[DFT-r2SCAN] BaFeMnP2 (I-4m2): D(E) averaged from about 0.4 eV below to about 0.4 eV above E_F = 0.369 states/eV per atom, spin polarization near the Fermi level = -14.72 %, maximum spin magnetic moment on a single atom = 3.692 Bohr magnetons
[DFT-HSE06] VSiC2 (P3m1), +1% uniaxial strain along [11-20], other dimensions held: D(E) averaged from about 0.4 eV below to about 0.4 eV above E_F = 0.220 states/eV per atom